- LaCoNi2 (space group R3m): r²SCAN width of the hyperbolic frequency range 0.00 eV, mean imaginary part of the interband dielectric function from 800 to 2500 nm 43
- Zr2PtGe2 (space group P4/mbm): r²SCAN CIE L* 74, CIE a* 0.00, CIELAB b* (+ yellow, − blue) 2, metric chroma C*ab 2
- Ta6VAl (space group Pm-3): r²SCAN calculated bandgap energy 0.00 eV
- BaLa2Ni9 (space group R-3m): r²SCAN Ba 5d partial density of states at the Fermi level per eV per Ba atom 0.27, La 5d partial density of states at the Fermi level per eV per La atom 0.29, La 4f partial density of states at the Fermi level per eV per La atom 0.031, Ni 3d partial density of states at the Fermi level per eV per Ni atom 0.59
- Tl4GeBr6 (space group P4/mnc): r2SCAN+rVV10 average net Bader charge per Tl atom 0.67 e, average net Bader charge per Ge atom 0.97 e, average net Bader charge per Br atom -0.61 e
- Rb2MgSnTe4 (space group I-42m): r2SCAN+rVV10 electric field gradient (EFG) Vzz at rubidium nuclei 4.54 ×10²¹ V/m², asymmetry parameter η of the Rb EFG tensor 0.08, Rb NQCC (absolute value) 14.7 MHz, highest zero-field quadrupole resonance frequency of the Rb nuclei 7.33 MHz, electric field gradient (EFG) Vzz at magnesium nuclei -0.48 ×10²¹ V/m², asymmetry parameter η of the Mg EFG tensor 0.00
- Pt7CuBi2Sb2 (space group I4/mmm): r²SCAN imaginary part of the interband dielectric function at 3 eV 13, imaginary part of the interband dielectric function at 5 eV 5.6
- MnAgAu2 (space group I-4m2): r²SCAN plasma frequency 4.78 eV, square root of the mean-square Fermi velocity 6.84 ×10⁵ m/s, resistivity–mean free path product (ρλ) 15.9 ×10⁻¹⁶ Ω m², minimum plasma energy ħω_p 4.61 eV, ħω_p (max) 5.11 eV, ρλ along the most favorable axis 13.9 ×10⁻¹⁶ Ω m²
- Sc3RuCu2 (space group Cmmm): r²SCAN Sc 3d partial density of states at the Fermi level per eV per Sc atom 0.68, Ru 4d partial density of states at the Fermi level per eV per Ru atom 0.40, Cu 3d partial density of states at the Fermi level per eV per Cu atom 0.13
- Sc7In3N2 (space group Cmmm): r²SCAN electric field gradient (EFG) Vzz at nitrogen nuclei -0.84 ×10²¹ V/m², asymmetry parameter η of the N EFG tensor 0.15, N NQCC (absolute value) 0.413 MHz, highest zero-field quadrupole resonance frequency of the N nuclei 0.325 MHz
- ScMoAl (space group Amm2): r²SCAN formation energy -0.31 eV/atom
- C15H12BrFN2O4 (space group P1): r2SCAN+rVV10 energy above the hull (EAH) 450 meV per atom, cohesive energy per atom 4.90 eV/atom, density 1.80 g/cm^3
- Mn2VTe4 (space group C2/m): r²SCAN average net Bader charge per Mn atom 0.97 e, average net Bader charge per V atom 1.11 e, average net Bader charge per Te atom -0.76 e
- Li4Co2OF7 (space group Pc): r2SCAN+U average net Bader charge per Li atom 0.92 e, average net Bader charge per Co atom 1.64 e, average net Bader charge per O atom -1.12 e, average net Bader charge per F atom -0.83 e
- Ca3Fe2W2O12 (space group Pm): r2SCAN+U d ln M/d ln V 0.05, bulk modulus −V(∂P/∂V) 165 GPa
- Y4SbTe3 (space group Cmmm): r2SCAN+rVV10 plasma frequency 4.47 eV, square root of the mean-square Fermi velocity 6.82 ×10⁵ m/s, resistivity–mean free path product (ρλ) 17.8 ×10⁻¹⁶ Ω m², minimum plasma energy ħω_p 4.30 eV, ħω_p (max) 4.66 eV, ρλ along the most favorable axis 16.7 ×10⁻¹⁶ Ω m²
- Al2TiCl8 (space group C2/c): r2SCAN+U+rVV10 shear modulus μ 7.0 GPa, E 17.6 GPa, lateral contraction ratio ν 0.26, density 2.27 g/cm^3, bulk modulus −V(∂P/∂V) 11.6 GPa, A^U 1.2
- LiPb2IO6 (space group C2/m): r²SCAN volume 12.9 Å³/atom
- VSiO3 (space group C2/c): r2SCAN+U shifted to the HSE06 gap static index of refraction (electronic only) 1.82, high-frequency dielectric constant ε∞ 3.32, index of refraction n for 589 nm light 1.85, birefringence in the long-wavelength limit 0.074, Δn(589 nm) 0.085, Abbe number (νd) 42
- YCu2ScO4 (space group P-3m1): r²SCAN bulk modulus K 136 GPa
- Ba5Pt2O9 (space group P321): HSE calculated smallest direct gap 3.71 eV, calculated energy gap including spin-orbit interaction 3.56 eV, calculated minimum vertical band gap in the presence of SOC 3.56 eV
- MgAgAu2Al2 (space group P-3m1): r²SCAN distance between the nearest gold and aluminum atoms 2.61 Å, distance between the nearest silver and aluminum atoms 2.88 Å, distance between the nearest magnesium and silver atoms 2.88 Å
- La8RhIr3Au3 (space group R-3m): r²SCAN formation energy -0.82 eV/atom
- CsRbGa2H8 (space group R-3m): r²SCAN density of states effective mass for electrons 1.4 m₀, effective conduction band density of states (300 K) 4e+19 per cm³, energy difference between the first and second conduction bands 1.05 eV, effective mass of holes 3.4 m₀, valence band DOS mass 4.8 m₀, effective DOS Nv (T = 300 K) 2.6e+20 per cm³